[DFT (r2SCAN)] (Lu, Nb) co-doped monoclinic ZrO2 (P21/c) with 6.25% Lu and 6.25% Nb on the cation sites, stress-free, one quasi-random Zr28Lu2Nb2O64 cell (remark: not checked against measurements): orientationally averaged ε∞ = 4.91
[ωB97M-V//r²SCAN+rVV10] methylated amorphous SiO2 with 2.8 Si-CH3/nm² and 1.4 OH/nm² (model of SiOCH), reaction O-H* + HfCp2Me2 → O-Hf(C5H5)Me2* + CpH (HfCp2Me2 = bis(cyclopentadienyl)dimethylhafnium), 1.45 nm² cell (remark: not checked against measurements; one patch of a glass that a learned potential made; the slab may have a lower form): ΔEr for forming the adsorbed products from the non-interacting reactants = -0.90 eV, reaction energy from the separated reactants to the separated products = -0.37 eV, byproduct desorption energy, E_des = 0.53 eV
[LAK on r²SCAN geometries] 4H-SiC (P63mc) with a substitutional Sb concentration of 1.0×10²¹/cm³ (2.08% of C lattice sites), periodic array of neutral dopants, site beside 4 Si (hexagonal), at the undoped r2SCAN lattice, site symmetry 3m, no spin-orbit coupling (remark: not checked against measurements; another form is close in energy, and other methods may prefer it): mean energy of the Sb p level in the valence band (above the valence band edge) = -0.27 eV, bottom of the Sb p level in the valence band (above the valence band edge) = -0.50 eV, top of the Sb p level in the valence band (above the valence band edge) = -0.04 eV, filling of the Sb p level in the valence band = 100 %, share on Sb of the Sb p level in the valence band = 30 %
[DLPNO-CCSD(T)/CBS//B3LYP-D4 plus ωB97M-V/SMD solvation] Si–O bond-breaking step in the wet etching of SiO2 (modeled by the Si(OH)F2-OSiH3 cluster) by aqueous HF with HCl, 3 further explicit waters, etchant at 1 mol/L, its parts already together, associative path (remark: this method missed its lab check): Gibbs energy of activation at 25 °C taken as the largest increase from the reactants or any preceding minimum = 50.3 kJ mol⁻¹, decadic logarithm of the Eyring–Polanyi rate per bond in s⁻¹ at 25 °C with the pre-formed etchant complex at 1 mol dm⁻³ = 4.0
[ωB97M-V/C-PCM//B3LYP-D4] the aqueous cleavage of the Sc-O bond of Sc(OH)2(H2O)-OSc(OH)2(H2O) (a cluster model of Sc2O3) by H3PO4, 3 further explicit waters, etchant at 1 mol/L, a path on which the metal first binds the new group (remark: this method missed its lab check; the metal has fewer neighbors than in many solids, so may react far more easily than its film; the metal may hold too few waters; ωB97M-V's barriers on metals are below measured ones; forms with a further bridge, which can be much lower, were left out): Gibbs energy of activation at 25 °C taken as the largest increase from the reactants or any preceding minimum = 68.2 kJ mol⁻¹, lg(k/s⁻¹) per bond from Eyring theory at 25 °C and c(etchant) = 1 mol/L = 0.9
[one-shot HSE06 on r²SCAN+rVV10 orbitals and geometries] free-standing (011) slab of nonpolar orthorhombic (Pbcn) Hf0.5Zr0.5O2 with 3 cation layers, indexed on a 4.9 × 5.7 × 5.2 Å cell, Hf and Zr in alternate planes, bare (remark: not checked against measurements): E_rel of the parent crystal (reference: bulk monoclinic P21/c) = 82.2 meV per cation
[DFT (PBEsol)] cubic metallic rhodium [Fm-3m], silicon atoms randomly occupying rhodium lattice sites, 12.0 per 100 lattice sites: root mean square deviation (RMSD) of atomic positions from the lattice sites = 0.11 Å, largest principal strain against the perfect crystal at equal volume (in any cell, uncertain by up to 2 points) = 0.7 %
[CCSD(T)//ωB97X-D3(BJ)] the gas-phase dissociative ionization e⁻ + WHF → WF⁺ + H + 2 e⁻ (remark: not checked against measurements): thermodynamic threshold (T = 0 K) = 11.06 eV
[optB88-vdW//rev-vdW-DF2] Ir(MeCp)(cod) adsorbed on Ir(211), cod: 1,5-cyclooctadiene (remark: the same calculation in rev-vdW-DF2 missed its lab check on binding energies): harmonic-oscillator adsorption free energy at 10 Pa, 200 °C = -2.76 eV, harmonic-oscillator adsorption free energy at 10 Pa, 300 °C = -2.43 eV, harmonic-oscillator adsorption free energy at 10 Pa, 400 °C = -2.11 eV
[HSE06 (partly with r²SCAN force constants) + T-matrix and Boltzmann transport] cubic BAs [F-43m], interstitial Mg, charge +2, no free-carrier scattering, 1e20 defects/cm³, 300 K, relaxation-time approximation (remark: the same calculation in r2SCAN missed its lab check on dopants that give free carriers; from a small supercell, whose images affect the defect strongly): ν at 50% cumulative κL = 3.0 THz, phonon mean free path (MFP) at which cumulative κ reaches 50% of the total = 570 nm
[r²SCAN (VASP)] cubic scandium trialuminide [Pm-3m], Si substituting for Al at the (111) coherent twin boundary, a mirror twin: relaxation volume far from the fault = -3.0 Å3
[HSE06 on r²SCAN geometries] underdense amorphous InGaZnO4 of density 5.53 g/cm³, H atom (of a hydroxyl; nearest O at 0.989 and 1.68 Å; its O has Ga at 1.91 Å (which has 4 O), In at 2.08 Å (5 O)) at interstitial H (charge +1; as a hydroxyl; nearest metals Ga at 2.4 Å, Ga at 2.5 Å, In at 2.7 Å, Ga at 2.8 Å and In at 3.5 Å) (remark: such values missed their lab check, which had only other elements; a learned potential made the glass): ²H NMR quadrupolar coupling parameter C_Q = 0.215 MHz, η (EFG) = 0.11